DFT results

InAl3As4 (indium aluminum arsenide) [#215], substitutional titanium on the indium site, ordered alloy
functional: r²SCAN
distance from the Ti atom to its nearest neighbour, As (charge +1): 2.49 Å
displacement of the Ti atom from the lattice site (charge +1): 0.01 Å
distance from the Ti atom to its nearest neighbour, As (charge 0): 2.53 Å
displacement of the Ti atom from the lattice site (charge 0): 0.01 Å
distance from the Ti atom to its nearest neighbour, As (charge -1): 2.56 Å
displacement of the Ti atom from the lattice site (charge -1): 0.00 Å